When orthorhombic Cu2Pt (Immm, no. 71) is calculated with SCAN, the density of states within about 0.2 eV of the Fermi energy is 0.399 states/eV per atom and the avg. Fermi velocity vF is 6.613 10⁵ m/s.
When tetragonal AuIn2Sn2 (I4/mmm, no. 139) is calculated with PET-OMAD-S (machine-learned potential), the C44 is 15.73 GPa.
When monoclinic Ge5Si7 (Cm, no. 8) is calculated with GFN1-xTB (tight binding), the arithmetic mean of the Voigt and Reuss shear moduli is 40.93 GPa, the aggregate Young's modulus Y (VRH) is 104.6 GPa, the Poisson's ratio from the Hill-averaged bulk and shear moduli is 0.278, the estimated Vickers hardness (empirical correlation) is 6.180 GPa and the longitudinal sound speed in the polycrystalline material is 6.280 km/s.
We ran PBE on orthorhombic Pb3HfTi2S9 (Cmmm, no. 65) (remark: doubtful: it includes the strain energy of another functional's geometry) and found that its enthalpy of formation is -0.86 eV per atom.
We ran vdW-DF-C09 on a 2D sheet of MoSSe (remark: doubtful) and found that its E_vac − E_CBM is 4.02 eV.
We ran MACE-MPA-0 (machine-learned potential) on tetragonal MoTiN2 (P4/mmm, no. 123) and found that its enthalpy of formation is -0.98 eV per atom.
We ran GW (G₀W₀@PBE) on cubic In3BP4 (P-43m, no. 215) and found that its computed Eg is 0.83 eV.
When a 2D sheet of Pt3Se4Te2 is calculated with PBE (remark: doubtful), the vacuum work function is 4.71 eV.